Calculated properties

DFT-r2SCAN gives ScTaAl (space group P4/nmm, tetragonal) an interband imaginary permittivity ε″ at 0.5 eV of 50, an interband imaginary permittivity ε″ at 0.75 eV of 36, an interband imaginary permittivity ε″ at 1 eV of 37, an interband imaginary permittivity ε″ at 1.25 eV of 27, an interband imaginary permittivity ε″ at 1.5 eV of 29 and an interband imaginary permittivity ε″ at 2 eV of 18.